unsupported 6-cation-layer Hf0.5Zr0.5O2 (100) slab cleaved from the monoclinic P21/c phase, clean slab, biaxial strain ε = -1.5%, Hf planes alternating with Zr planes; r2SCAN+rVV10 (remark: not checked against measurements); layer-averaged bond length for cation layer 1 (layer 1 outermost, both faces averaged) 2.076 angstrom; layer-averaged bond length for cation layer 2 (layer 1 outermost, both faces averaged) 2.121 angstrom; layer-averaged bond length for cation layer 3 (layer 1 outermost, both faces averaged) 2.126 angstrom
adsorbate-free Au(111), reaction MoO2Cl2 → MoO2Cl* + Cl* (dissociative adsorption), in-plane supercell area 1.16 nm²; r2SCAN+rVV10 (remark: the saddle covers only a later part of the step); zero-point vibrational contribution to the activation energy out of the adsorbed precursor state -0.01 eV; zero-point vibrational energy (ZPVE) correction to the TS energy, relative to the separated reactants -0.01 eV
Sr:Hf0.5Zr0.5O2 in the antipolar Pbca phase, 6.25 cation% Sr, with compensating V_O on 3.12% of O sites, stress-free, Hf15Zr15Sr2O62 SQS supercell, one configuration; HSE06 on r2SCAN+rVV10 geometries (remark: not checked against measurements); calculated band gap (counting any defect levels) 5.48 eV
amorphous InGaZnO4 with 6.9 OH/nm², reaction O-H* + HfCl4 → O-HfCl3* + HCl (first ligand exchange), in-plane supercell area 1.16 nm²; transition-state theory on r2SCAN+rVV10 (remark: this method missed its lab check on barriers; a more strongly bound state lies off this path; one patch of a glass that a learned potential made; the products lie above the transition state); log10 of the rate constant in s⁻¹ from the adsorbed state at 100 °C -0.7; log10 of the rate constant in s⁻¹ from the adsorbed state at 200 °C 2.1; log10 of the rate constant in s⁻¹ from the adsorbed state at 300 °C 4.0; log10 of the rate constant in s⁻¹ from the adsorbed state at 400 °C 5.3
gas-phase dissociative electron attachment e⁻ + i-C3F7OCH3 → CH3OC(CF3)2⁻ + F, parent molecule: heptafluoroisopropyl methyl ether; B2GP-PLYP-D3(BJ)//ωB97X-D3(BJ) (remark: not checked against measurements); thermochemical onset at 0 K 2.47 eV
gas-phase bond cleavage in Ga(O)H⁻ yielding GaH + O⁻; ωB97M-V//ωB97X-D3(BJ) (remark: not checked against measurements); E_diss at 0 K 3.43 eV
an adlayer of CH3C on Ni-terminated δ-Ni2Si(100) (axes b < a < c), 1.05 nm² cell; optB88-vdW//rev-vdW-DF2 (remark: not checked against measurements); adlayer formation energy per adsorbate at 1.0/nm², with gaseous CH4 and H2 as reference states 2.13 eV; adlayer formation energy per adsorbate at 1.9/nm², with gaseous CH4 and H2 as reference states 2.21 eV; adlayer formation energy per adsorbate at 2.9/nm², with gaseous CH4 and H2 as reference states 2.31 eV; adlayer formation energy per adsorbate at 9.6/nm², with gaseous CH4 and H2 as reference states 2.59 eV
adsorbed Pt cluster of size n = 2 on W(110), most stable 3D or vertical isomer; r2SCAN+rVV10; shortest Pt-Pt bond length in the cluster 2.33 angstrom; nearest-neighbour distance to surface W 2.50 angstrom; Bader charge transfer from the cluster to the support (positive when the cluster loses electrons) -1.04 e; μ_spin(cluster), Hirshfeld 0.0 μB; adhesion energy relative to the free cluster frozen in its supported geometry (positive = bound) 6.14 eV
SiH3OCH(CH2N(CH3)2)(CH3)* → dmap* + SiH3* on Si-terminated NiSi2(111), dmap: 1-dimethylamino-2-propoxide; RPBE//rev-vdW-DF2 (remark: it probably has a faster way to split); ETS − E(gas-phase reactant) 1.23 eV
Mo(N(CH3)2)(NH3)(ad) → Mo(NH3)(ad) + N(CH3)2(ad) (β-Mo2N(001) slab, Mo/N termination); rev-vdW-DF2 (remark: this method puts whole depositions too far uphill); reaction energy for separately adsorbed reactants and products 0.47 eV
gas-phase reaction RuCp2 + Si(OH)4 → Ru(OSi(OH)3)Cp + CpH, second reactant: a molecular model of a silanol, in a model with no Si-H; surface modeled: silica; PW6B95-D3(BJ)//ωB97X-D3(BJ) (remark: not checked against measurements; the saddle lies below the separated products); activation enthalpy ΔH‡ at 298 K for the singlet pathway from isolated reactants 188.8 kJ mol⁻¹
adsorbed Co cluster of size n = 4 on Mo(110), most stable structure located, not reacted with the substrate; r2SCAN+rVV10 (remark: this method missed its lab check; the reference is hcp Co, though this method puts fcc lower); formation energy per metal atom (reference: bulk metal) 0.38 eV